[PBEsol] BrN3Pb (P2_1/m, No. 11), fixed PbN3Cl cell: lowest photon energy hν with α ≥ 10 μm⁻¹ = 2.864 eV, R at 589 nm = 25.10 %, index of refraction at 589 nm = 3.008, optical extinction coefficient at a wavelength of 589 nm = 0.000, index of refraction at 193 nm = 1.521, optical extinction coefficient at a wavelength of 193 nm = 1.905
[r2SCAN] CoNi5S8 (F-43m, No. 216): average volume per atom = 14.6 Å³/atom
[r2SCAN-L] S7TaY3 (Cmcm, No. 63) (remark: doubtful): effective mass of electrons = 0.46 m0
[PBEsol] Li4CrFe3O8 (P2/m), -1.6% biaxial strain in the (001) plane (remark: doubtful): E_strained − E_unstrained = 5.336 meV per atom, mean in-plane stress σ_∥ (positive = tensile) = -6.166 GPa
[r2SCAN] Co3Ru3TiW (P-4m2, No. 115): length of lattice vector a = 3.711 Å, c-axis lattice parameter = 7.389 Å, density ρ = 11.62 g/cm³, mean nearest-neighbour (NN) spacing = 2.577 Å, minimum first-shell distance around Ti = 2.624 Å, distance from Ti to its farthest first-shell neighbor = 2.685 Å
[PBEsol+DMFT] CrMo2N4Ta (P-3m1, No. 164): largest long-lived d-shell local moment in the paramagnetic state = 1.308 μB, maximum instantaneous local moment of a d shell = 2.241 μB, quasiparticle mass renormalisation = 1.986
[PBEsol+SOC] FeNi9Ti2 (P4/mmm, No. 123): DOS within ~0.4 eV of E_F = 0.595 states/eV per atom, maximum spin magnetic moment on a single atom = 2.976 μB, largest single-atom μ_orb (magnitude) = 0.054 μB
[PBEsol+DMFT] BiCu2MnSe4 (I-42m, No. 121), fixed Cu2InMnSe4 cell: calculated energy band gap = 0.00 eV